First-principles data

[r²SCAN molecular dynamics] surface of amorphous HfO₂, initially bare, where 7.5 O per nm² are each replaced by 2 Cl, recoil ejection of HfCl4 from the surface, outward-normal kick to the whole HfCl₄ group incl. shared ligands, 2 Hf-Cl and 1 Cl-Hf bonds to the surface, Hf 1.39 Å below the highest atom, 1.19 nm² cell, 0 K, single trajectory at 5.693 eV recoil (remark: a learned potential made the glass): magnetic moment within the HfCl4's atomic spheres (at 29.04 fs) = 0.00 μB, magnetic moment within the HfCl4's atomic spheres (at 59.04 fs) = 0.00 μB, magnetic moment within the HfCl4's atomic spheres (at 95.04 fs) = 0.00 μB, magnetic moment within the HfCl4's atomic spheres (at 131.04 fs) = 0.00 μB, magnetic moment within the HfCl4's atomic spheres (at 167.04 fs) = 0.00 μB, magnetic moment within the HfCl4's atomic spheres (at 206.04 fs) = 0.00 μB